First-principles data

crystal; space group; system; theory; remark; isotropic hyperfine coupling constant of ⁶⁷Zn [MHz]; axial component (A∥ − A_iso)/2 of the ⁶⁷Zn hyperfine tensor [MHz]
rutile tin dioxide; P42/mnm; nearest-neighbor Ga_{Sn}–Zn_{Sn} pair, charge -2, spin 1/2, about Cs symmetry, nucleus: Zn with 6 O at 2.04 to 2.29 Å, part of the defect, 2.29 Å from the atom with the most spin; r2SCAN on HSE06 geometries; the isotropic part lacks core polarization; -5.60; -0.26
wurtzite AlN; P63mc; Mg on Al's site next to Zn on Al's site, charge +1, spin 3/2, about C1 symmetry, nucleus: Zn with 4 N at 1.92 to 2.07 Å, part of the defect, 4.92 Å from the atom with the most spin; DFT-HSE06; "the ground state is unsure; the isotropic part lacks core polarization"; -44.8; -2.19
zincite (ZnO); -; zinc-site potassium, charge 0, spin 1/2, about Cs symmetry, nucleus: Zn with 4 O at 1.94 to 2.07 Å, 2.07 Å from the atom with the most spin; DD-PBE0 on HSE06 geometries; the isotropic part lacks core polarization; -12.3; 1.70
InGaZnO4 (IGZO); P2/m; nearest-neighbor Li_{Zn}–W_{In} pair, Ga and Zn ordered in rows, charge +1, spin 1/2, on the In site with 6 O at a mean 2.19 Å, about C1 symmetry, nucleus: Zn with 4 O at 1.94 to 2.06 Å, 3.51 Å from the atom with the most spin; PBEsol on HSE06 geometries; "sensitive to the k-mesh; the isotropic part lacks core polarization"; 3.73; 0.29